1. gas-phase dissociative electron attachment e⁻ + HMe-amd → Me-amd⁻ + H, parent molecule: N,N'-dimethylacetamidine: CCSD(T)//ωB97X-D3(BJ) (remark: not checked against measurements) thermochemical threshold energy at 0 K 2.29 eV
2. (011̄2) InF₃, ligand transfer F* + GeCl4 → Cl* + GeFCl3, which hands Cl to a top In atom (originally bonded to 6 F), A = 1.17 nm² per surface cell: ωB97M-V//r2SCAN+rVV10 (remark: r2SCAN+rVV10 missed its lab check on barriers) activation barrier (from the adsorbed state) 0.30 eV, transition-state energy (relative to the separated reactants) -0.17 eV, reverse barrier (from the adsorbed products) 0.44 eV, overall barrier (largest rise from any state to a later one, desorption included) 0.37 eV
3. Sn-alloyed polar Pca2₁ HfO₂ with Sn on 6.25% of cation sites, (111) film, +2% biaxial strain, one Hf₃₀Sn₂O₆₄ SQS: r2SCAN meta-GGA (remark: not checked against measurements) lattice constant a 5.320 Å, lattice constant b 5.064 Å, lattice constant c 5.091 Å
4. titanium silicon carbide (No. 194), W interstitial migration: r2SCAN meta-GGA Bader charge of W (at the transition state) -0.70 e, magnetic moment of W (at the transition state) 0.0 μB, relaxation volume (at the transition state) 15.9 Å³, shortest W-Si distance (at the transition state) 2.42 Å, shortest W-Ti distance (at the transition state) 2.52 Å